Simulation summary

At the PBEsol (partly with r²SCAN force constants) + T-matrix and Boltzmann transport level, a substitutional platinum impurity at the carbon site in 4H-CSi (4H, C(k) site, q = +2, defect concentration 1×10²⁰ cm⁻³, free-carrier scattering neglected, directionally averaged) (remark: the same calculation in r2SCAN missed its lab check on dopants that give free carriers; the defect's scattering is probably a little low; from a small supercell, whose images affect the defect strongly) shows a relative reduction in κ_ph (300 K) of 74 % and a 300 K thermal resistivity rise due to defects of 6.9 m K/kW.